[r2SCAN+rVV10] lead dihydroxide (space group Fdd2): E_form = -1.1 eV/atom; vs lab value: Pb(OH)2 (orthorhombic): formation enthalpy = -514.6 kJ/mol (298 K)
[DFT (r2SCAN)] TiMoB2O8 (space group I-4m2): static k value = 20
[r2SCAN+rVV10] BaAuSF (space group P4/nmm): E_form = -2.1 eV/atom
[DFT (r2SCAN)] thallium bismuth diselenide (space group R-3m): electronic dielectric constant = 15.71, frequency of the lowest-lying optic mode at the zone centre = 40 cm-1, maximum phonon frequency ω_max = 159 cm-1